Simulation summary

## cubic CuRuO₃ (No. 204)
r²SCAN+U results
plasma frequency: 2.68 eV
rms Fermi velocity: 3.36 ×10⁵ m/s
resistivity times mean free path: 24.0 ×10⁻¹⁶ Ω m²
spin polarisation of current: -100 %

## SrFeF6 (R-3m)
r²SCAN+U results
plasma frequency: 1.69 eV
rms Fermi velocity: 2.10 ×10⁵ m/s
resistivity times mean free path: 37.2 ×10⁻¹⁶ Ω m²
lowest plasma frequency: 1.42 eV
highest plasma frequency: 2.14 eV
resistivity times mean free path along best axis: 24.6 ×10⁻¹⁶ Ω m²

## trigonal LiZrSe₂ (No. 164)
r2SCAN results
plasma frequency: 4.02 eV
rms Fermi velocity: 5.62 ×10⁵ m/s
resistivity times mean free path: 17.7 ×10⁻¹⁶ Ω m²
lowest plasma frequency: 1.70 eV
highest plasma frequency: 4.78 eV
resistivity times mean free path along best axis: 12.6 ×10⁻¹⁶ Ω m²

## tetragonal TiMnCo₂Pt₂Al₂ (No. 115)
r2SCAN results
plasma frequency: 3.38 eV
rms Fermi velocity: 4.84 ×10⁵ m/s
resistivity times mean free path: 22.2 ×10⁻¹⁶ Ω m²
lowest plasma frequency: 3.06 eV
highest plasma frequency: 3.54 eV
resistivity times mean free path along best axis: 21.3 ×10⁻¹⁶ Ω m²